Calculated properties

- amorphous oxide of Ga and Zn in the atomic ratio 5:1, O atom (bonded to 3 Ga; 2.86 Å from the defect) (the higher in coupling of 2 such) at interstitial H (charge +1; as a hydroxyl; nearest metals Ga at 2.4 Å, Ga at 2.6 Å, Ga at 2.6 Å, Ga at 2.8 Å and Ga at 3.4 Å): r2SCAN (remark: such values missed their lab check; a learned potential made the glass; includes a lasting rearrangement of the glass) C_Q(¹⁷O) 6.28 MHz, EFG asymmetry parameter η 0.29
- a-InGaZnO (In:Ga:Zn = 3:1:2), O atom (neighbours Ga at 1.88 Å (which has 4 O), In at 2.20 Å (5 O), In at 2.25 Å (6 O), In at 2.33 Å (5 O); 2.71 Å from the defect) at an O vacancy holding one H (charge +1; as H on metal; the missing O was bonded to 3 In; nearest metals In at 2.0 Å, In at 2.0 Å, In at 2.2 Å, Ga at 3.5 Å and Zn at 3.7 Å): r2SCAN (remark: such values missed their lab check; a learned potential made the glass) C_Q(¹⁷O) -2.49 MHz, EFG asymmetry parameter η 0.80
- a-InGaZnO (In:Ga:Zn = 1:3:6), O atom (bonded to 1 In, 1 Ga and 2 Zn; 3.13 Å from the defect) at interstitial H (charge -1; as a hydroxyl; nearest metals Zn at 2.5 Å, Zn at 2.6 Å, Zn at 2.7 Å, Ga at 2.8 Å and Ga at 2.8 Å): HSE06 on r²SCAN geometries (remark: such values missed their lab check; a learned potential made the glass; metals trap two of the electrons, and in HSE06 such forms are almost never as stable as charge +1) C_Q(¹⁷O) 3.25 MHz
- a-InGaZnO (In:Ga:Zn = 4:2:3), O atom (bonded to 1 In and 3 Zn; 3.94 Å from the defect) at interstitial H (charge +1; as a hydroxyl; nearest metals Zn at 2.3 Å, Zn at 2.4 Å, In at 2.7 Å, In at 2.8 Å and Ga at 2.9 Å): r2SCAN (remark: such values missed their lab check; a learned potential made the glass; the structure isn't a minimum in HSE06; includes a lasting rearrangement of the glass) C_Q(¹⁷O) -1.46 MHz, EFG asymmetry parameter η 0.65
- a-InGaZnO (In:Ga:Zn = 2:1:1), O atom (bonded to 2 In, 1 Ga and 1 Zn; 3.95 Å from the defect) at an O vacancy holding two H (charge 0; as two H on metals; the missing O was bonded to 4 In; nearest metals In at 1.9 Å, In at 2.4 Å, In at 2.6 Å, In at 3.5 Å and In at 3.6 Å): HSE06 on r²SCAN geometries (remark: such values missed their lab check; a learned potential made the glass; includes a lasting rearrangement of the glass) C_Q(¹⁷O) 1.19 MHz
- InGaZnO₄ with an amorphous structure, O atom (bonded to 3 In and 1 Zn; 3.02 Å from the defect) at interstitial H (charge +1; as a hydroxyl; nearest metals Zn at 2.3 Å, Ga at 2.4 Å, Zn at 2.8 Å, In at 3.0 Å and Ga at 3.1 Å): HSE06 on r²SCAN geometries (remark: such values missed their lab check; a learned potential made the glass; the structure isn't a minimum in HSE06; includes a lasting rearrangement of the glass) C_Q(¹⁷O) -2.44 MHz
- a-InGaZnO (In:Ga:Zn = 1:2:1), O atom (bonded to 3 Ga; 2.98 Å from the defect) at an O vacancy (charge 0; the missing O was bonded to 2 Ga and 1 Zn; nearest metals Ga at 1.5 Å, Ga at 1.6 Å, Zn at 2.1 Å, Zn at 3.4 Å and Ga at 3.5 Å): LAK on r²SCAN geometries (remark: such values missed their lab check; a learned potential made the glass) C_Q(¹⁷O) 4.17 MHz
- amorphous oxide of In and Ga in the atomic ratio 3:1, O atom (bonded to 2 In and 1 Ga at 1.84 to 2.18 Å), quenched structure 3, no defects: LAK on r²SCAN geometries (remark: such values missed their lab check; a learned potential made the glass) C_Q(¹⁷O) 4.20 MHz
- amorphous oxide of In and Zn in the atomic ratio 1:1, O atom (bonded to 3 In and 1 Zn; 3.43 Å from the defect) at an O vacancy (charge +2; the missing O was bonded to 3 In and 2 Zn; nearest metals In at 2.0 Å, In at 2.4 Å, Zn at 2.5 Å, Zn at 2.7 Å and In at 2.7 Å): HSE06 on r²SCAN geometries (remark: such values missed their lab check; a learned potential made the glass; the sign means little, as η is near 1) C_Q(¹⁷O) 1.64 MHz
- a-InGaZnO (In:Ga:Zn = 3:2:1), O atom (bonded to 2 In and 1 Ga; 2.09 Å from the defect) at an O vacancy holding one H (charge -1; as H on metal; the missing O was bonded to 3 In and 1 Ga; nearest metals Ga at 1.6 Å, In at 1.7 Å, In at 2.3 Å, In at 2.5 Å and Ga at 3.7 Å): LAK on r²SCAN geometries (remark: such values missed their lab check; a learned potential made the glass; it may ionize in a larger cell; metals trap two of the electrons, and in HSE06 such forms are almost never as stable as charge +1) C_Q(¹⁷O) 4.95 MHz
- amorphous In-Zn oxide (In:Zn = 1:3), O atom (bonded to 2 In and 2 Zn; 3.17 Å from the defect) at an O vacancy (charge +2; the missing O was bonded to 4 In; nearest metals In at 2.2 Å, In at 2.5 Å, In at 2.6 Å, In at 2.6 Å and Zn at 2.9 Å): HSE06 on r²SCAN geometries (remark: such values missed their lab check; a learned potential made the glass) C_Q(¹⁷O) 2.57 MHz
- amorphous oxide of In and Ga in the atomic ratio 2:1, O atom (of a hydroxyl; neighbours In at 2.19 Å (which has 6 O), In at 2.23 Å (6 O), In at 2.40 Å (5 O); H at 0.980 Å; 0.98 Å from the defect) at interstitial H (charge +1; as a hydroxyl; nearest metals In at 2.6 Å, In at 2.6 Å, In at 2.9 Å, In at 3.2 Å and Ga at 3.4 Å): r2SCAN (remark: such values missed their lab check; a learned potential made the glass) C_Q(¹⁷O) -5.92 MHz, EFG asymmetry parameter η 0.46
- amorphous oxide of Ga and Zn in the atomic ratio 1:5, O atom (bonded to 4 Zn; 3.92 Å from the defect) at an O vacancy (charge +2; the missing O was bonded to 4 Zn; nearest metals Zn at 2.3 Å, Zn at 2.7 Å, Zn at 2.8 Å, Zn at 3.4 Å and Zn at 3.7 Å): r2SCAN (remark: such values missed their lab check; a learned potential made the glass) C_Q(¹⁷O) -1.68 MHz, EFG asymmetry parameter η 0.87
- a-InGaZnO (In:Ga:Zn = 2:3:1), O atom (bonded to 1 In and 2 Ga; 2.56 Å from the defect) at interstitial H (charge +1; as a hydroxyl; nearest metals Ga at 2.4 Å, In at 2.6 Å, In at 2.9 Å, Zn at 3.0 Å and Ga at 3.1 Å): r2SCAN (remark: such values missed their lab check; a learned potential made the glass; includes a lasting rearrangement of the glass) C_Q(¹⁷O) 5.23 MHz, EFG asymmetry parameter η 0.23
- In₂O₃ with an amorphous structure, O atom (bonded to 4 In; 3.46 Å from the defect) at interstitial H (charge +1; as a hydroxyl; nearest metals In at 2.6 Å, In at 2.6 Å, In at 2.7 Å, In at 3.1 Å and In at 3.3 Å): r2SCAN (remark: such values missed their lab check; a learned potential made the glass; the sign means little, as η is near 1) C_Q(¹⁷O) -1.87 MHz, EFG asymmetry parameter η 0.98
- a-InGaZnO (In:Ga:Zn = 2:2:1), O atom (bonded to 2 In and 1 Ga; 3.35 Å from the defect) at interstitial H (charge +1; as a hydroxyl; nearest metals Ga at 2.3 Å, Ga at 2.4 Å, Ga at 2.6 Å, Zn at 2.7 Å and In at 2.7 Å): LAK on r²SCAN geometries (remark: such values missed their lab check; a learned potential made the glass) C_Q(¹⁷O) 4.31 MHz
- a-InGaZnO (In:Ga:Zn = 1:1:2), O atom (bonded to 1 In, 1 Ga and 1 Zn; to 1 In, 1 Ga and 2 Zn without the defect; 2.82 Å from the defect) at an O vacancy (charge +2; the missing O was bonded to 2 In and 2 Zn; nearest metals Zn at 1.7 Å, In at 2.6 Å, Ga at 3.0 Å, Zn at 3.1 Å and Zn at 3.2 Å): r2SCAN (remark: such values missed their lab check; a learned potential made the glass; includes a lasting rearrangement of the glass) C_Q(¹⁷O) 3.28 MHz, EFG asymmetry parameter η 0.85
- a-InGaZnO (In:Ga:Zn = 1:4:1), O atom (bonded to 2 Ga and 1 Zn; 3.91 Å from the defect) at an O vacancy holding one H (charge -1; as H on metal; the missing O was bonded to 1 In and 2 Ga; nearest metals Ga at 1.4 Å, In at 1.9 Å, Ga at 2.1 Å, In at 3.4 Å and Ga at 3.5 Å): HSE06 on r²SCAN geometries (remark: such values missed their lab check; a learned potential made the glass; metals trap two of the electrons, and in HSE06 such forms are almost never as stable as charge +1) C_Q(¹⁷O) 4.72 MHz
- amorphous oxide of In and Ga in the atomic ratio 1:1, O atom (bonded to 2 In and 1 Ga; to 2 In and 2 Ga without the defect; 2.44 Å from the defect) at interstitial H (charge -1; as H on metal; nearest metals Ga at 1.5 Å, In at 1.9 Å, In at 3.1 Å, Ga at 3.2 Å and Ga at 3.2 Å): LAK on r²SCAN geometries (remark: such values missed their lab check; a learned potential made the glass; usually not the lowest form at this charge) C_Q(¹⁷O) 5.13 MHz
- a-InGaZnO (In:Ga:Zn = 1:1:4), O atom (bonded to 4 Zn; 3.74 Å from the defect) at interstitial H (charge +1; as a hydroxyl; nearest metals Zn at 2.3 Å, Zn at 2.4 Å, Zn at 2.4 Å, Zn at 2.6 Å and Zn at 2.7 Å): LAK on r²SCAN geometries (remark: such values missed their lab check; a learned potential made the glass; includes a lasting rearrangement of the glass) C_Q(¹⁷O) -2.06 MHz
- a-InGaZnO (In:Ga:Zn = 5:1:3), O atom (of a hydroxyl; neighbours In at 2.18 Å (which has 6 O), Zn at 2.20 Å (6 O), In at 2.25 Å (6 O); H at 0.978 Å; 0.98 Å from the defect) at interstitial H (charge +1; as a hydroxyl; nearest metals In at 2.6 Å, Zn at 2.6 Å, In at 2.6 Å, In at 2.6 Å and In at 2.7 Å): LAK on r²SCAN geometries (remark: such values missed their lab check; a learned potential made the glass) C_Q(¹⁷O) -5.37 MHz, EFG asymmetry parameter η 0.17
- a-InGaZnO (In:Ga:Zn = 1:3:2), O atom (neighbours Ga at 1.88 Å (which has 4 O), Ga at 1.98 Å (4 O), Zn at 2.03 Å (4 O); 2.73 Å from the defect) at interstitial H (charge -1; as H on metal; nearest metals Ga at 1.6 Å, Zn at 2.0 Å, Ga at 2.6 Å, Ga at 2.9 Å and Ga at 3.0 Å): r2SCAN (remark: such values missed their lab check; a learned potential made the glass; usually not the lowest form at this charge) C_Q(¹⁷O) 5.08 MHz, EFG asymmetry parameter η 0.81
- a-InGaZnO (In:Ga:Zn = 2:1:2), O atom (bonded to 1 In, 1 Ga and 2 Zn at 1.98 to 2.21 Å), quenched structure 3, no defects: HSE06 on r²SCAN geometries (remark: such values missed their lab check; a learned potential made the glass) C_Q(¹⁷O) 1.72 MHz
- a-InGaZnO (In:Ga:Zn = 5:1:6), O atom (bonded to 2 In, 1 Ga and 1 Zn; 3.15 Å from the defect) at an O vacancy (charge 0; the missing O was bonded to 4 In; nearest metals In at 1.5 Å, In at 2.1 Å, In at 2.2 Å, In at 2.6 Å and Zn at 3.7 Å): r2SCAN (remark: such values missed their lab check; a learned potential made the glass; the sign means little, as η is near 1) C_Q(¹⁷O) 2.02 MHz, EFG asymmetry parameter η 0.99
- a-InGaZnO (In:Ga:Zn = 4:1:1), O atom (bonded to 3 In; 2.41 Å from the defect) at interstitial H (charge +1; as a hydroxyl; nearest metals In at 2.3 Å, In at 2.6 Å, Zn at 2.6 Å, In at 2.6 Å and In at 2.8 Å): LAK on r²SCAN geometries (remark: such values missed their lab check; a learned potential made the glass) C_Q(¹⁷O) 4.85 MHz
- Ga₂O₃ with an amorphous structure, O atom (bonded to 3 Ga; 2.02 Å from the defect) at an O vacancy holding one H (charge +1; as H on metal; the missing O was bonded to 3 Ga; nearest metals Ga at 1.7 Å, Ga at 1.9 Å, Ga at 2.1 Å, Ga at 3.3 Å and Ga at 3.4 Å): LAK on r²SCAN geometries (remark: such values missed their lab check; a learned potential made the glass) C_Q(¹⁷O) 5.54 MHz
- amorphous Ga-Zn oxide (Ga:Zn = 2:1), O atom (bonded to 1 Ga and 2 Zn at 1.82 to 1.96 Å), defect-free, quenched sample 1: r²SCAN with semicore states (remark: such values missed their lab check; a learned potential made the glass) C_Q(¹⁷O) -4.44 MHz
- a-InGaZnO (In:Ga:Zn = 10:1:1), O atom (bonded to 3 In and 1 Zn; 3.55 Å from the defect) at an O vacancy holding two H (charge +2; as one H on metal and a hydroxyl; the missing O was bonded to 2 In, 1 Ga and 1 Zn; nearest metals In at 2.1 Å, Zn at 2.2 Å, In at 2.2 Å, Ga at 2.4 Å and Ga at 3.7 Å): r2SCAN (remark: such values missed their lab check; a learned potential made the glass) C_Q(¹⁷O) 2.72 MHz, EFG asymmetry parameter η 0.65
- a-InGaZnO (In:Ga:Zn = 2:1:3), O atom (bonded to 2 In and 2 Zn at 1.94 to 2.25 Å), quenched structure 1, no defects: LAK on r²SCAN geometries (remark: such values missed their lab check; a learned potential made the glass) C_Q(¹⁷O) 2.50 MHz